ordered Mg₀.₅Zn₀.₅O [Cm], +2% biaxial strain in the (100) plane, other dimensions held by rigid-ion Morse (force field) => elastic strain energy 8.684 meV atom⁻¹, ⟨σ_∥⟩ (tension positive) 5.662 GPa
ordered In₀.₅Al₀.₅P₀.₅As₀.₅ [Pmm2] by MACE-MPA-0 (machine-learned potential) => cell volume per atom 24.8 Å3/atom
ordered Hf₀.₅Ti₀.₅VSi₄ [Cm], -0.5% biaxial strain in the (001) plane by LDA => mean density of states in a window of roughly ±0.4 eV centred on E_F 0.464 states/eV per atom
h-boron nitride by PBE0@PBE => calculated energy band gap 5.49 eV [experiment: band gap = 6.1 eV (h-BN)]
ordered Ge₀.₇₅Si₀.₂₅ [P6₃mc] by PET-OMat-S (machine-learned potential) (remark: without LO-TO splitting) => top zone-centre optical mode 380 cm⁻¹
Zr₂PtNiGe₂ [P4̄m2] by PBEsol => heat of formation -0.93 eV per atom
AgAuSc₂O₄ [P6̄m2] by PBEsol => effective mass of electrons 0.66 m₀
Ga₄N₃As [Pmm2] by PBEsol => mean density of states in a window of roughly ±0.2 eV centred on E_F 0.092 states/eV per atom
CoZnTe₂ [R3m], -3% uniaxial strain along [1-100] by PBEsol => calculated energy band gap 0.00 eV
GeSi₁₁ [Cm] by optB88-vdW => calculated minimum direct band gap 1.129 eV
ordered TiSi₀.₅Ge₀.₅ [C2/m], -2.4% biaxial strain in the (010) plane by r2SCAN+rVV10 => mean density of states in a window of roughly ±0.2 eV centred on E_F 0.451 states/eV per atom
VMo₂Si₆ [Fmmm] by PBE => mean density of states in a window of roughly ±0.2 eV centred on E_F 0.353 states/eV per atom
CoNi₃ [I4/mmm], +3% uniaxial strain along [001] by EAM (force field) => cell volume per atom 11.1 Å3/atom
ScIn2AlO6 [R3] by PBEsol (remark: doubtful) => hole eff. mass (directional harmonic avg.) 2.536 m₀
SrAlGe [P-6m2], on the lattice of BaAlGe by PBEsol => mean density of states in a window of roughly ±0.2 eV centred on E_F 0.463 states/eV per atom, mean Fermi velocity ⟨v_F⟩ 5.791 10⁵ m/s
NbTi₃O₈ [Pmm2] by MACE-MPA-0 (machine-learned potential) => B_0 98 GPa
PbSiS₄ [P4̄m2] by r2SCAN+rVV10 => calculated energy band gap 0.90 eV
MgTl₂As₂ [R3̄m] by PBE => frequency of the lowest Γ-point optical mode (negative values denote imaginary frequencies) 31.36 cm⁻¹
δ-tungsten mononitride by PBEsol => C13 282.1 GPa, C33 759.9 GPa, C44 130.1 GPa, ν (Hill average) 0.303, v_L (polycrystal) 6.353 km s⁻¹, polycrystalline shear wave velocity 3.378 km s⁻¹
ordered Mg₀.₅Zn₀.₅Al₂O₄ [F4̄3m], +2.25% biaxial strain in the (001) plane by PBE => effective mass of electrons 0.34 m₀
Mn₄Co₃AgO₁₂ [R3̄] by PBE+U => max. atomic spin moment m_s 3.710 μB
Hf3ZrO8 [Pmm2] by RPBE => calculated energy band gap 4.47 eV
BaNiBi [Pnma] by PBE => magnetic moment per atom 0.00 μ_B/atom
TiCoAl₂ [Pmn2₁] by PBEsol => mean density of states in a window of roughly ±0.2 eV centred on E_F 0.586 states/eV per atom